Calculated properties

GGA-PBE run on KNaH2S2 (space group Pm) finished: E_form = -0.7 eV atom⁻¹
SCAN run on tungsten niobium silicide (WNbSi4) (space group Cmme) (remark: doubtful: it includes the strain energy of another functional's geometry) finished: E_form = -0.3 eV atom⁻¹
PBE+D3(BJ) run on Li2Si2O5 (space group I41/a) (remark: doubtful: it includes the strain energy of another functional's geometry) finished: E_form = -2.6 eV atom⁻¹ [experiment: Li2Si2O5 (phase not stated): formation enthalpy -2.9491 eV/atom (single crystal, 298.15 K, solution calorimetry)]
r²SCAN run on indium bismuth fluoride (In2BiF) (space group P4/nmm) (remark: doubtful: it includes the strain energy of another functional's geometry) finished: E_form = -0.9 eV atom⁻¹